clean β-Ga2O3(010) surface, surface O atom (bonded to 2 Ga, and to Ge of the adsorbate; level with the adsorbate-free surface's top heavy atom) beside reacted GeH4 (split into GeH3 (on O) and H (on Ga)), adsorption density 0.73 nm⁻² by r2SCAN+rVV10 (remark: the surface is metastable, as it has a lower form; other products may be lower) => shortest bond length O-Ga 1.93 Å, longest bond length O-Ga 1.96 Å, bond length O-Ge (to the adsorbate) 1.82 Å